First-principles data

With PBE0-D3(BJ)//ωB97X-D3(BJ), we obtain for the gas-phase dissociative electron attachment e⁻ + Nb(NtBu)(OH)2 → Nb(NtBu)(OH)⁻ + OH (remark: not checked against measurements; a ground state's spin is unsure) a thermodynamic threshold (T = 0 K) of 4.34 eV.
Calculations on the gas-phase ion-pair formation e⁻ + WF2(OH) → WF(OH)⁺ + F⁻ + e⁻ with r2SCAN-D4//ωB97X-D3(BJ) (remark: not checked against measurements; a ground state's spin is unsure) yield a thermodynamic threshold (T = 0 K) of 9.76 eV.